Computed values

According to LDA, GeSi₁₃ (Cm) (at a pressure of 1.5 GPa) has a calculated lowest direct bandgap of 0.645 eV.